Simulation summary

In4AlGaN6 (#7), 2 + 2 superlattice
functional: PET-OMAD-S+D3(BJ) (machine-learned potential)
bulk modulus: 152 GPa

V2TaTiC4 (#10), 1 + 1 superlattice
functional: SevenNet-l3i5 (machine-learned potential)
bulk modulus: 292 GPa